Calculated properties

With DFT-r2SCAN, we obtain for TlTi4V2O4N4 in P21 a D_calc of 5.79 g/cm^3, an E_coh per atom of 6.18 eV/atom and a DOS(EF) of 0.334 per eV per atom.
With DFT-r2SCAN, we obtain for W5N8 in P63/mmc a D_calc of 11.86 g/cm^3, an E_hull (compound itself excluded from the hull) of 188 meV per atom, an E_coh per atom of 6.37 eV/atom and a DOS(EF) of 0.10 per eV per atom.
Calculations on Mg4TiGe3O12 in R-3 with DFT-r2SCAN yield a D_calc of 4.69 g/cm^3, an E_hull (compound itself excluded from the hull) of 20 meV per atom and an E_coh per atom of 5.42 eV/atom.
Calculations on Ba7Ag2Bi in Cmc21 with r2SCAN+rVV10 yield a D_calc of 4.93 g/cm^3, an E_hull (compound itself excluded from the hull) of 30 meV per atom, an E_coh per atom of 2.82 eV/atom and a DOS(EF) of 0.66 per eV per atom.
Calculations on Y7ZnS5 in Cmcm with DFT-r2SCAN yield a D_calc of 4.77 g/cm^3, an E_hull (compound itself excluded from the hull) of 3 meV per atom, an E_coh per atom of 5.30 eV/atom and a DOS(EF) of 0.54 per eV per atom.
With DFT-r2SCAN, we obtain for LiMgZnBeScSe5 in Pc a D_calc of 4.42 g/cm^3 and an E_coh per atom of 3.86 eV/atom.
With HSEsol, we obtain for Zn30PtTe24S5 in C2 a D_calc of 5.71 g/cm^3 and an E_hull (compound itself excluded from the hull) of 68 meV per atom.
Calculations on ZrIrAu in Cmcm with DFT-r2SCAN yield a D_calc of 14.90 g/cm^3, an E_hull (compound itself excluded from the hull) of 124 meV per atom, an E_coh per atom of 6.04 eV/atom and a DOS(EF) of 0.58 per eV per atom.
Calculations on PbFCl-type SmOCl with DFT-r2SCAN yield a D_calc of 6.26 g/cm^3 and an E_hull (compound itself excluded from the hull) of -171 meV per atom.
Calculations on Sr3GdSn12O15N in P3 with DFT-r2SCAN yield a D_calc of 5.86 g/cm^3, an E_hull (compound itself excluded from the hull) of 125 meV per atom and an E_coh per atom of 4.74 eV/atom.
Calculations on ZnCr4TeS7 in R3m with DFT-r2SCAN yield a D_calc of 4.22 g/cm^3, an E_hull (compound itself excluded from the hull) of 119 meV per atom, an E_coh per atom of 3.81 eV/atom and a DOS(EF) of 0.16 per eV per atom.
Calculations on kagome FeSn in P6/mmm with DFT-r2SCAN yield a D_calc of 7.89 g/cm^3, an E_coh per atom of 3.89 eV/atom and a DOS(EF) of 0.446 per eV per atom.
Calculations on Mn4ScN5 in Immm with DFT-PBEsol yield a D_calc of 6.18 g/cm^3, an E_hull (compound itself excluded from the hull) of 111 meV per atom and a DOS(EF) of 0.44 per eV per atom.
With r2SCAN+rVV10, we obtain for SnP2O7 in P212121 a D_calc of 3.59 g/cm^3, an E_hull (compound itself excluded from the hull) of 47 meV per atom and an E_coh per atom of 5.28 eV/atom.
With DFT-r2SCAN, we obtain for CaYScTiO6 in Pc a D_calc of 4.51 g/cm^3, an E_hull (compound itself excluded from the hull) of 6 meV per atom and an E_coh per atom of 6.85 eV/atom.
With DFT-PBEsol, we obtain for PbO2 in P-1 a D_calc of 8.53 g/cm^3, an E_hull (compound itself excluded from the hull) of 63 meV per atom and a DOS(EF) of 0.06 per eV per atom. Experimentally, PbO2 (β, P42/mnm) has a density of 9.375 g/cm³ (single crystal).
Calculations on GaRhO3 in P63/mmc with DFT-r2SCAN yield a D_calc of 7.05 g/cm^3, an E_hull (compound itself excluded from the hull) of -12 meV per atom and an E_coh per atom of 4.86 eV/atom.
With DFT-r2SCAN, we obtain for TiV2C2 in Fddd a D_calc of 5.30 g/cm^3, an E_hull (compound itself excluded from the hull) of 53 meV per atom, an E_coh per atom of 6.54 eV/atom and a DOS(EF) of 0.72 per eV per atom.
Calculations on Cs2Sc4O7 in P21/c with DFT-r2SCAN yield a D_calc of 4.59 g/cm^3, an E_hull (compound itself excluded from the hull) of 17 meV per atom and an E_coh per atom of 6.14 eV/atom.
With r2SCAN+rVV10, we obtain for RbK3Lu3HfO7N in Pmc21 a D_calc of 7.08 g/cm^3, an E_hull (compound itself excluded from the hull) of 18 meV per atom and an E_coh per atom of 5.87 eV/atom.
With DFT-r2SCAN, we obtain for Y2MgGeO6 in Pmc21 a D_calc of 4.92 g/cm^3, an E_hull (compound itself excluded from the hull) of 58 meV per atom and an E_coh per atom of 6.17 eV/atom.
Calculations on SrMgSn2O6 in P42/nmc with r2SCAN+rVV10 yield a D_calc of 6.13 g/cm^3, an E_hull (compound itself excluded from the hull) of 48 meV per atom and an E_coh per atom of 5.18 eV/atom.
With r2SCAN+U, we obtain for Mn2Sc3AlO8 in P4332 a D_calc of 4.06 g/cm^3 and an E_hull (compound itself excluded from the hull) of 16 meV per atom.
With DFT-r2SCAN, we obtain for MgCu2-type GdAl2 a D_calc of 5.73 g/cm^3, an E_hull (compound itself excluded from the hull) of -101 meV per atom, an E_coh per atom of 4.31 eV/atom and a DOS(EF) of 0.34 per eV per atom. As measured, it has a density of 5.689 g/cm³ (X-ray density).
Calculations on MgTe2 in P-3m1 with rev-vdW-DF2 yield a D_calc of 5.40 g/cm^3, an E_hull (compound itself excluded from the hull) of 276 meV per atom and a DOS(EF) of 0.59 per eV per atom.
Calculations on LiGdOSe in P4/nmm with DFT-r2SCAN yield a D_calc of 6.21 g/cm^3, an E_hull (compound itself excluded from the hull) of 9 meV per atom and an E_coh per atom of 5.35 eV/atom.
Calculations on CuPb2Bi2 in P4bm with DFT-r2SCAN yield a D_calc of 10.70 g/cm^3, an E_hull (compound itself excluded from the hull) of 109 meV per atom, an E_coh per atom of 2.71 eV/atom and a DOS(EF) of 0.47 per eV per atom.
With r2SCAN+rVV10, we obtain for TaOI3 in P63/mcm a D_calc of 5.12 g/cm^3, an E_hull (compound itself excluded from the hull) of 62 meV per atom and an E_coh per atom of 4.31 eV/atom.
Calculations on PtAu2 in Cmcm with r2SCAN+rVV10 yield a D_calc of 19.62 g/cm^3, an E_hull (compound itself excluded from the hull) of 83 meV per atom, an E_coh per atom of 4.50 eV/atom and a DOS(EF) of 0.41 per eV per atom.
Calculations on Cd2GeSiAsP3 in P1 with DFT-r2SCAN yield a D_calc of 4.55 g/cm^3, an E_hull (compound itself excluded from the hull) of 11 meV per atom and an E_coh per atom of 3.18 eV/atom.
Calculations on PdAsSe in P213 with DFT-r2SCAN yield a D_calc of 7.46 g/cm^3, an E_hull (compound itself excluded from the hull) of -48 meV per atom, an E_coh per atom of 3.55 eV/atom and a DOS(EF) of 0.52 per eV per atom. When PdAsSe (kalungaite, Pa-3) is measured, the density is 7.59 g/cm³ (calculated from X-ray cell, natural mineral).
With DFT-r2SCAN, we obtain for α-Ga4GeO8 in C2/m a D_calc of 5.65 g/cm^3, an E_hull (compound itself excluded from the hull) of 1 meV per atom and an E_coh per atom of 4.94 eV/atom.